Calculated properties

With r2SCAN+rVV10 with HSE06 band edges, we obtain for a CrB-type NiB(111) contact on tetragonal Ga$_{2}$AsP(100) [zincblende (110)] (remark: this method failed a lab check: a barrier's change between two metals on one substrate) a barrier height Φ$_{Bn}$ of 1.09 eV and a barrier height Φ$_{Bp}$ of 0.67 eV.
Calculations on the TiSe$_{2}$/single-layer WSe$_{2}$ junction with r2SCAN+rVV10 with HSE06 band edges (remark: this method failed a lab check: a barrier's change between two contacts, against spectra) yield a barrier height Φ$_{Bn}$ of 1.783 eV and a barrier height Φ$_{Bp}$ of -0.034 eV.